Calculated properties

crystal	symmetry	system	functional	remark	result
SiP	R3m	-	rVV10	doubtful: the gap is so narrow that the bands may be inverted	hole effective mass (harmonic mean over directions) 0.376 mₑ
Ti5Rh4Pd(101) slab	P4/mmm	11.5 Å thick layer	DFT-PBEsol	-	specific surface energy 2.38 J/m²
BaZnIn4(110) slab	Cmcm	13.5 Å thick layer	DFT (LDA)	doubtful: it includes the strain energy of another functional's geometry	specific surface energy 0.79 J/m²
MgLaPt2Al2(11-20) slab	P-3m1	8.8 Å thick layer	DFT-r2SCAN	-	nearest-neighbor distance averaged over all atoms 2.635 Å; film thickness t from the outermost nuclear positions 6.745 Å; minimum nearest-neighbour distance 2.416 Å
ZrFe4Si2	P42/mnm	-	PET-OMat-S (machine-learned potential)	-	mean atomic volume 12.6 Å^3/atom
K2H2VOF5	C2/c	-	DFT-HSE06	-	calculated maximum bandgap in the neighbourhood of the Fermi energy 3.590 eV; calculated HOMO-LUMO gap 3.590 eV; largest local magnetic moment (spin contribution) 1.634 μ_B
HfSn3S7Te	P3m1	Sc at the Hf position, site fraction 1/4	DFT (LDA)	-	N(E) within ~0.4 eV of EF 0.204 states/eV per atom
HfZn3AlGa2	C2/m	-	DFT-HSE06	-	mean atomic volume 18.2 Å^3/atom
W2MoVTe8	P3m1	neutral vanadium on the W site (site 1 of 2), 36 atoms per supercell	DFT-r2SCAN	doubtful: the moment doesn't fit the electron count, so bands are partly filled on this k-mesh	calculated HOMO-LUMO gap 0.000 eV
Ta2VO6	P-31m	neutral O vacancy, 27-atom cell	TM	doubtful: the cell isn't fully relaxed	total magnetic moment per cell 9 μ_B; largest local magnetic moment (spin contribution) 2.472 μ_B
LiCaUF8	I-4	-	MN15	-	calculated HOMO-LUMO gap 6.247 eV; largest local magnetic moment (spin contribution) 0.989 μ_B
Zn2InAl2	-	(100)-cut slab, ~10 Å thick, indexed on the ordered crystal's axes, outermost In replaced by Mg	AM05	-	workfunction 3.99 eV
MgSi2O5	Cmcm	(001) surface, 14.4 Å film	HSE12s	-	ionisation energy 8.76 eV
TiAl2Cl8	C2/c	-	DD-RSH-CAM	doubtful	calculated maximum bandgap in the neighbourhood of the Fermi energy 5.684 eV
Mg4Ag5Zn	-	(110) film, about 9 Å thick	HSE12s	-	calculated energy band gap 0.00 eV
Sr4BiSbO	Cmcm	-	MACE-MPA-0 (machine-learned potential)	-	transverse sound velocity vt of the polycrystalline aggregate 2.220 km s⁻¹; θD from the mean sound velocity 231.9 K